willemite-II Si3N4 (I-43d), neutral Li interstitial, 28-atom cell, from the pure elements; SevenNet-l3i5 (machine-learned potential); formation energy E_f: 2.56 eV
Hf3TiN4 (Pm-3m), neutral Ti vacancy (VTi), 32-atom simulation cell, with respect to the elemental phases; PBE; formation energy E_f: 1.69 eV
rutile (TiO2), neutral O vacancy (VO), (001) biaxial strain ε = -1%, 48-atom cell, O-rich limit; r2SCAN (remark: doubtful: it includes the strain energy of another functional's geometry); formation energy E_f: 5.15 eV
Ga4Al3As7 (R3m), neutral Ga vacancy (VGa) (site 3 of 4), 56-atom simulation cell, with respect to the elemental phases; LDA (remark: doubtful: it includes the strain energy of another functional's geometry); formation energy E_f: 3.43 eV
InAl3Sb4 (Pmm2), neutral Li interstitial, 32-atom cell, from the pure elements; LAK (remark: doubtful: it includes the strain energy of another functional's geometry); formation energy E_f: 0.62 eV
B2 IrAl (Pm-3m), neutral Al-on-Ir antisite defect (AlIr), 64-atom cell, Al-rich growth conditions; MACE-MPA-0 (machine-learned potential); formation energy E_f: 0.46 eV
RuPt (P-6m2), neutral N interstitial (N_i), 36-atom cell, Pt-rich growth conditions; PET-MAD-S 1.6 (machine-learned potential); formation energy E_f: 1.04 eV
MoW2S6, neutral Mo vacancy (VMo) in a sheet, 36-atom simulation cell, with respect to the elemental phases; PBEsol; formation energy E_f: 7.27 eV
Ba2H3NO6 (P-62m), neutral Ba vacancy (VBa), 24-atom simulation cell, with respect to the elemental phases; PBEsol; formation energy E_f: 9.65 eV
wurtzite CdTe (P6_3mc), neutral Cd-on-Te antisite defect (CdTe), 36-atom cell, Te-rich growth conditions; PBEsol (remark: doubtful: it includes the strain energy of another functional's geometry); formation energy E_f: 4.08 eV
trigonal Te (P3_121), neutral monovacancy (VTe), 27-atom simulation cell, with respect to the elemental phases; PBE+D3(BJ) (remark: doubtful); formation energy E_f: 0.81 eV [experiment: Te (P3121): vacancy formation energy 0.8 eV (single crystal, approximate, from quenched-in acceptor concentration attributed to vacancies, quenching)]
rocksalt SnTe (Fm-3m), neutral Te vacancy (VTe), 32-atom cell, Te-rich growth conditions; PBE; formation energy E_f: 1.86 eV